Formula	Space group	System	Theory	Remark	Result
monoclinic HfO2	P21/c	Ti on Hf's site next to interstitial N, net spin 0 μB at charge +3 and 1 μB at charge +2, in a metastable form at charge +2	DD-r²SCAN	it has rearranged away from the named sites; such barriers missed their lab check, and real ones can be far lower	classical electron capture barrier at charge +3 from the configuration coordinate diagram 0.92 eV; Eb (Marcus), electron capture, q = +3 0.86 eV
OH on GaN(101̄0) with every top Ga capped by one NH₂ and every top N capped by one H	-	coverage 1.01 per nm², intact	r²SCAN+rVV10	at best metastable, as a reacted form is lower in r2SCAN+rVV10	length of the shortest N-H···O H-bond, measured from the surface H atom to the acceptor 1.68 Å; largest Δr(O–H) upon adsorption -0.012 Å
Al₃O₃N in non-crystalline form	-	reaction Al-N + NH3 → Al-NH2 + H-N of one molecule with one Al-N bond, at one 2.04 Å bond picked as typical, with the attacked Al bonded to 4 O and 1 N, and the leaving N to 4 Al at angles of 108°, 117° and 124° to the bond	r²SCAN+rVV10	a learned potential made the glass; other bonds change too; the molecule splits at another bond first	ZPE-corrected minus uncorrected reaction energy (both measured from the free gas and the empty glass) 0.20 eV
otherwise H-covered Si(110)	-	band of the antisymmetric C-H stretch of CH3 bonded to Si (2 modes per cell) at the reacting site after the step Ga(CH3)3(g) → Ga(CH3)2* + CH3* (at two bonded surface atoms (bare Si and bare Si)), 1.3 nm² cell	DFT (PBEsol)	not checked against measurements; the product may have lower forms	infrared intensity per cell for polarization perpendicular to the surface 0.0 km/mol